crystal	symmetry	case	theory	remark	result
trigonal SbPbPO₆	P312	-	optB86b-vdW	-	electron band mass 0.39 mₑ
monoclinic Ta₂YLaO₈	P2	[010], [100] shear strain component = +3%	GGA-PBE	-	hole effective mass (harmonic mean over directions) 2.362 mₑ; E(ε) − E(0) 2.139 meV/atom; shearing stress 1.702 GPa
tetragonal TiZr₂HfSe₈	P4̄m2	-	GGA-PBE	without LO-TO splitting	top zone-centre optical mode 230 1/cm
MoSSe	-	nanosheet	GGA-PBE	-	formation energy -0.8 eV atom⁻¹